DFT results

When KZnAuSe₂ (space group Cmme) is calculated with MS1, the electron effective mass is 0.35 m0.
When RbPCl₃F (space group P1) is calculated with DFT (PBEsol) (remark: doubtful), the electron effective mass is 2.61 m0.
We ran DFT (PBEsol) on HfTiN₂O (space group I4mm) (remark: doubtful) and found that its electron effective mass is 0.30 m0.
We ran DFT (PBEsol) on RbAu₂PS₄ (space group I222) and found that its electron effective mass is 0.54 m0.
We ran r2SCAN meta-GGA on Cd₂SnSiAs₄ (space group I-4) and found that its electron effective mass is 0.04 m0.
When Ce₃Tl₃Se₂STe₃ (space group Cm) is calculated with r2SCAN meta-GGA (remark: doubtful: the cell isn't fully relaxed), the electron effective mass is 6.03 m0.
We ran r2SCAN meta-GGA on YAgTe₂ (space group P2₁2₁2₁) and found that its electron effective mass is 0.71 m0.
When Rb5AgC2O6F2 (space group Pm) is calculated with HISS+SOC, the electron effective mass is 0.75 m0.
We ran r2SCAN meta-GGA on LiBa₄AuC₂O₁₀ (space group I-42m) and found that its electron effective mass is 1.87 m0.
When AlAsO4 (space group P2/c) is calculated with HSE06 hybrid DFT, the electron effective mass is 0.38 m0.
We ran MVS on Pb₆SSe₄Te (space group P3m1) (remark: doubtful) and found that its electron effective mass is 0.19 m0.
We ran optB88-vdW on Ag₂CuPS₄ (space group I-4) and found that its electron effective mass is 0.19 m0.
When MgCd₃S₃Se (space group Pm) is calculated with optB88-vdW, the electron effective mass is 0.14 m0.
When Ba₂Ga₄Te₃Se₅ (space group Pm) is calculated with DFT-LDA, the electron effective mass is 0.30 m0.
We ran r2SCAN meta-GGA on LiCuInAlS4 (space group I-4) and found that its electron effective mass is 0.29 m0.
We ran mTASK on Rb₂Au₂SeS₃ (space group Amm2) and found that its electron effective mass is 0.79 m0.
We ran r2SCAN+rVV10 on Zn₂La₂CuAgP₄ (space group Cm) and found that its electron effective mass is 0.32 m0.
When Cs3Tl2InO6 (space group C2/m) is calculated with r2SCAN meta-GGA, the electron effective mass is 0.32 m0.
When RbCdSbCl₆ (space group P312) is calculated with optB88-vdW (remark: doubtful), the electron effective mass is 1.15 m0.
When In₂MnMgF₆ (space group Fm-3m) is calculated with r2SCAN meta-GGA, the electron effective mass is 0.43 m0.
When CsRbSe (space group P4₂/mmc) is calculated with r2SCAN meta-GGA, the electron effective mass is 0.34 m0.
We ran r2SCAN meta-GGA on Cs₄LiI₅ (space group R-3m) and found that its electron effective mass is 0.36 m0.
We ran DFT (PBEsol) on Sr₂CaSnTe₄ (space group P2/m) (remark: doubtful) and found that its electron effective mass is 0.37 m0.
We ran GAM on Cs₂SnF₃Br (space group I4mm) and found that its electron effective mass is 0.50 m0.
We ran HSE06 hybrid DFT on Sr₂CaO₂ClBr (space group I4mm) and found that its electron effective mass is 0.34 m0.
When HfAuIn (space group F-43m) is calculated with DFT (PBEsol), the electron effective mass is 0.30 m0.
When CdZn₃S₂Te₂ (space group Pm) is calculated with GLLB-SC, the electron effective mass is 0.14 m0.
We ran r2SCAN meta-GGA on Mg₃Sn₃Zn₂O₈ (space group P4mm) and found that its electron effective mass is 0.36 m0.
When In₄SOTe₄ (space group Imm2) is calculated with HSE06 hybrid DFT, the electron effective mass is 0.23 m0.
We ran HISS on Hg₅S₄Te (space group I-4m2) and found that its electron effective mass is 0.04 m0.
We ran DFT (PBEsol) on HfSn₂GeO₈ (space group C2/m) and found that its electron effective mass is 0.28 m0.
When LiAgTeBr₆ (space group R3) is calculated with r2SCAN+D3(BJ) (remark: doubtful), the electron effective mass is 2.97 m0.